DFT results

Q: What does r2SCAN+rVV10 give for TlBiP2Se6 (P2_1/c)?
A: The hole mass (at 17° from c) is 0.55 m_e, the hole mass (along b) is 1.5 m_e and the hole mass (at 17° from the normal to the bc plane) is 2.3 m_e.

Task: estimate the DFT-r2SCAN result for TlHgZrF7 (Cmcm).
Answer: hole mass (along b) 2.6 m_e, hole mass (along a) 13 m_e and hole mass (along c) 15 m_e

Q: What does DFT-r2SCAN give for HgBeSe2 (Pna21)?
A: The hole mass (along a) is 0.65 m_e, the hole mass (along b) is 0.90 m_e and the hole mass (along c) is 1.4 m_e.

Task: estimate the r2SCAN+rVV10 result for In2GaNpCl6 (R3).
Answer: hole mass (along c) 13 m_e